Formula  System  Method  Remark  ¹¹⁵In C_Q [MHz]  Asymmetry parameter η of the electric field gradient tensor
a-InGaZnO4 at a low density of 5.53 g/cm³  In atom (bonded to 4 O; 3.28 Å from the defect) at an O vacancy holding one H (charge +1; as H on metal; the missing O was bonded to 1 In, 1 Ga and 2 Zn; nearest metals Ga at 1.9 Å, Zn at 2.0 Å, In at 2.3 Å, Zn at 2.6 Å and Ga at 3.5 Å)  r2SCAN  such values missed their lab check, which had only other elements; a learned potential made the glass; the sign means little, as η is near 1  186  0.99